Calculated properties

We ran r²SCAN+rVV10 on a KLaTe$_2$ (0001)/hexagonal MoTe$_2$ (0001) junction and found that its work of separation is 0.22 J m-2, its shortest film–substrate distance is 3.45 Å and its dipole-induced potential shift at the interface is -1.44 eV.

We ran r²SCAN+rVV10 on P4/mmm BaNb4O6(001) on Fm-3m PbSe(100) (remark: this method failed a lab check: work of separation) and found that its work of separation is 1.29 J m-2.

When a tetragonal BaTiO$_3$ (110)/BiFeO$_3$ (11$\bar{2}$0) junction is calculated with r²SCAN+rVV10, the work of separation is 2.63 J m-2, the shortest film–substrate distance is 1.93 Å and the dipole-induced potential shift at the interface is -0.84 eV.

We ran r²SCAN+rVV10 with HSE06 band edges on R-3c AlF3(11-20) on Pnma Sr3SiO(100) and found that its valence band offset ΔE$_v$ (positive if lower in Sr$_3$SiO) is -8.22 eV and its conduction band offset ΔE$_c$ (positive if lower in Sr$_3$SiO) is 1.84 eV.

When crystalline WZr deposited on Al$_2$O$_3$, with 2 O/nm² at the interface is calculated with r2SCAN (remark: a learned potential made the glass), the vacuum WF of the gate electrode with the dielectric removed is 3.861 eV and the unrelaxed work of separation is 3.141 J m-2.

We ran r²SCAN+rVV10 on Cu3Au(111) on NiGe(011) (MnP structure) and found that its work of separation is 2.29 J m-2, its W$_{ad}$ (capped at 2γ_metal) is 2.29 J m-2, its angle of contact is 66 degrees and its interfacial separation is 1.79 Å.

When Hg0.6875Mg0.3125Se/Hg0.25Cd0.75S0.125Se0.875 on GaSb(001) is calculated with HSE06 with spin–orbit coupling, the conduction band offset ΔE$_c$ (positive if lower in Hg$_{0.6875}$Mg$_{0.3125}$Se) is 0.175 eV, the valence band offset ΔE$_v$ (positive if lower in Hg$_{0.25}$Cd$_{0.75}$S$_{0.125}$Se$_{0.875}$) is 0.088 eV, the calculated band gap of Hg$_{0.6875}$Mg$_{0.3125}$Se is 0.707 eV and the calculated band gap of Hg$_{0.25}$Cd$_{0.75}$S$_{0.125}$Se$_{0.875}$ is 0.970 eV.

We ran r²SCAN+rVV10 on an In (110)/MgGeAs$_2$ (110) junction (remark: this method failed a lab check: work of separation) and found that its work of separation is 1.01 J m-2.

When a rhombohedral LaAlO$_3$ (01$\bar{1}$2)/TiAl (001) junction, which rearranged is calculated with r²SCAN+rVV10 (remark: this method missed its lab check), the film's out-of-plane static permittivity is 26.2.

We ran a dielectric-dependent hybrid with spin–orbit coupling on the β-Al$_{0.25}$In$_{0.25}$Ga$_{1.5}$O$_3$/β-(In$_{0.125}$Ga$_{0.875}$)$_2$O$_3$ heterojunction on a (010) β-Ga$_2$O$_3$ substrate (remark: this method failed a lab check: barrier for holes) and found that its valence band offset ΔE$_v$ (positive if lower in β-(In0.125Ga0.875)2O3) is 0.047 eV.

When a hexagonal Co (0001)/Hf$_2$S (0001) junction is calculated with r²SCAN+rVV10, the work of separation is 4.54 J m-2, the shortest film–substrate distance is 2.48 Å and the contact potential V$_c$ is 0.40 eV.

We ran r²SCAN+rVV10 on a BaMg$_2$As$_2$ (10$\bar{1}$1)/ScAlO$_3$ (001) junction and found that its work of separation is 1.07 J m-2, its shortest film–substrate distance is 1.97 Å and its dipole-induced potential shift at the interface is -0.60 eV.

We ran r²SCAN+rVV10 on Al3Sc(111) on CaO(001) (rock salt structure) and found that its interfacial separation is 2.50 Å.

When LaRh3 on BeTe(001) is calculated with r2SCAN, the interfacial energy is -0.49 J m-2.

When Al in place of Si at the interface of Ti5Si3(10-11) on Si(001) (1.69×10¹⁴ per cm²) is calculated with r2SCAN (remark: another sort of site lies lower; a nearly equal site gives another shift; the contact is strongly strained; an idealized interface; this method failed its lab check), the relative energy when substituting for Si in the bulk-like region of Si (main interface site = 0) is 1.30 eV, the energy at the substitutional site in the seventh Si atomic layer relative to the main interface site is 1.11 eV, the ΔE (substituting for Si in Si atomic layer 3, relative to the main interface site) is 0.00 eV, the substitutional impurity energy in the second atomic plane of silicon, referenced to the principal interface site is 0.09 eV, the energy with respect to the main interfacial site when replacing Si in the first atomic layer of silicon is 0.21 eV and the dopant energy on the Ti sublattice deep inside Ti$_5$Si$_3$, relative to the primary interface site is 0.10 eV.

When monolayer PtS2 on TaS2 is calculated with r²SCAN+rVV10 with HSE06 band edges (remark: this method failed a lab check: a barrier's change between two contacts, against spectra), the Schottky barrier to the conduction band is 1.639 eV and the Schottky barrier to the valence band is 1.011 eV.

We ran r2SCAN on Pt7Cu on BAs(001) and found that its interfacial energy is 0.48 J m-2.

When crystalline HfWN$_2$ deposited on HfO$_2$, with 2 O/nm² at the interface is calculated with r²SCAN with HSE06 band edges (remark: a learned potential made the glass; doubtful), the Schottky barrier to the valence band is 3.996 eV.

We ran r2SCAN on crystalline Pt on amorphous ZrO2 with 2 O/nm² between them (remark: a learned potential made the glass; this method failed its lab check) and found that its EWF is 5.574 eV.

We ran HSE06 on F interstitial at the B-type NiSi$_2$(111)/Si(111) interface (1.95×10¹⁴ per cm²) (remark: another sort of site lies lower; an idealized interface; the same calculation in r2SCAN failed its lab check) and found that its n-type Schottky barrier height is 0.25 eV and its p-type Schottky barrier height is 0.90 eV.

We ran r²SCAN+rVV10 on AgGaTe$_2$ (110)/CuInTe$_2$ (110) (remark: not checked against measurements) and found that its valence band offset ΔE$_v$ (positive if lower in CuInTe$_2$) is -0.27 eV and its conduction band offset ΔE$_c$ (positive if lower in CuInTe$_2$) is 0.06 eV.

We ran a dielectric-dependent hybrid with spin–orbit coupling on PbSnO3/KNbO3 on KNbO3(001) and found that its valence band offset ΔE$_v$ (positive if lower in KNbO$_3$) is 0.380 eV, its calculated band gap of PbSnO$_3$ is 3.180 eV and its calculated band gap of KNbO$_3$ is 2.889 eV.

We ran r²SCAN+rVV10 on I4/mmm WSi2(001) on Pmn21 Cu2MgSiS4(110) (remark: this method failed a lab check: work of separation) and found that its work of separation is 1.11 J m-2.

We ran r²SCAN+rVV10 on a Lu (10$\bar{1}$1)/GaTe (20$\bar{1}$) junction and found that its shortest film–substrate distance is 2.84 Å and its dipole-induced potential shift at the interface is -1.00 eV.